## loss of a C atom from CCCCC* to the Ru(10-15) surface, leaving CCCC* + C*
r2SCAN+rVV10//rev-vdW-DF2 results
remark: not checked against measurements
reaction energy (each species adsorbed separately): -0.69 eV